{"formula": "C3Ge3Si2", "sg": "R3m, rhombohedral", "xc": "PET-OMat-S (machine-learned potential)", "highest Γ-point phonon frequency of the simulation cell [cm-1]": 648.6, "ΔE_mix vs. P-43m Si5C3 and P-43m Ge5C3 [meV atom⁻¹]": 38.73}
{"formula": "Ag2BrI", "sg": "P4/mmm, tetragonal", "xc": "SevenNet-0 (machine-learned potential)", "highest Γ-point phonon frequency of the simulation cell [cm-1]": 96.89, "ΔE_mix vs. Fm-3m AgBr and Fm-3m AgI [meV atom⁻¹]": -2.726}
{"formula": "Al2AsP", "sg": "P-4m2, tetragonal", "xc": "PBEsol+D3(BJ)", "highest Γ-point phonon frequency of the simulation cell [cm-1]": 427.9, "ΔE_mix vs. F-43m AlP and F-43m AlAs [meV atom⁻¹]": 6.256}
{"formula": "Mg4S3Te", "sg": "Amm2, orthorhombic", "xc": "DFT (r2SCAN)", "highest Γ-point phonon frequency of the simulation cell [cm-1]": 354.1}
{"formula": "As2Mg3", "sg": "C2/m, monoclinic", "xc": "PET-MAD-S 1.6 (machine-learned potential)", "highest Γ-point phonon frequency of the simulation cell [cm-1]": 358.3}
{"formula": "AlO6Pb2Ta", "sg": "Fm-3m, cubic", "xc": "DFT (PBEsol)", "highest Γ-point phonon frequency of the simulation cell [cm-1]": 826.1, "νH": 0.279, "longitudinal wave velocity of the polycrystalline aggregate [km s⁻¹]": 5.664, "polycrystalline transverse sound velocity [km s⁻¹]": 3.136, "ΘD (elastic) [K]": 454.3}
{"formula": "Cd4SeTe3", "sg": "P-43m, cubic", "xc": "DFT (PBEsol)", "highest Γ-point phonon frequency of the simulation cell [cm-1]": 165.9, "ΔE_mix vs. F-43m CdTe and F-43m CdSe [meV atom⁻¹]": 9.787}
{"formula": "Pt3S8Ta", "case": "nanosheet", "xc": "PET-OMAD-S (machine-learned potential)", "highest Γ-point phonon frequency of the simulation cell [cm-1]": 343.2}
{"formula": "GaSe2Tl", "sg": "I4/mcm, tetragonal", "xc": "DFT (PBEsol)", "highest Γ-point phonon frequency of the simulation cell [cm-1]": 268.1}
{"formula": "Li2NaSb", "sg": "P63mc, hexagonal", "xc": "DFT (r2SCAN)", "highest Γ-point phonon frequency of the simulation cell [cm-1]": 350.1}
{"formula": "Ge3Si5", "sg": "P-43m, cubic", "xc": "GFN1-xTB (tight binding)", "highest Γ-point phonon frequency of the simulation cell [cm-1]": 411.9, "ΔH_mix from the Fd-3m end members Ge and Si [meV atom⁻¹]": -68.47}
{"formula": "MgZn3O4", "sg": "Pm-3m", "xc": "DFT (PBE)", "highest Γ-point phonon frequency of the simulation cell [cm-1]": 455.8, "ΔE_mix vs. Fm-3m ZnO and Fm-3m MgO [meV atom⁻¹]": -4.057}